First-principles data

Q: What does r²SCAN shifted to the HSE06 gap give for K2InPuO6 (space group Fm-3m)?
A: The photon energy at which the direct absorption coefficient reaches 10 μm⁻¹ is 2.93 eV, the 589 nm absorption coefficient due to k-conserving transitions is 0.00 per μm and the ideal solar conversion efficiency of a 0.5 micron thick PV cell without phonon-assisted absorption is 6.2 %.

Q: What does r2SCAN give for YCmV₂O₈ (space group I4̄m2, #119)?
A: The electron occupation of the 3d subshell per vanadium atom is 2.9, the occupied V 3d band center relative to the valence band maximum is -3.81 eV, the electron occupation of the 2p subshell per oxygen atom is 4.8 and the occupied O 2p band center relative to the valence band maximum is -2.78 eV.

Q: What does r2SCAN give for NbTiZr₂O (space group P4/mmm, #123)?
A: The absolute value of the nuclear quadrupole coupling constant of titanium is 19.8 MHz, the highest NQR transition frequency for Ti is 4.25 MHz, the zz component of the Nb electric-field-gradient tensor in its principal axis system is 1.79 ×10²¹ V/m², the Nb quadrupolar asymmetry parameter η_Q is 0.00, the absolute value of the nuclear quadrupole coupling constant of niobium is 13.9 MHz and the highest NQR transition frequency for Nb is 2.31 MHz.

Task: estimate the r²SCAN+U result for NH₅VSe₂O₇ (space group P2₁/m, #11).
Answer: pressure coefficient of the band gap dE_g/dP -138 meV/GPa, calculated dE_g/d ln V 4.37 eV, calculated hydrostatic deformation potential of the lowest direct gap (dE/d ln V) 4.05 eV, d ln M/d ln V 0.17 and bulk modulus 31.7 GPa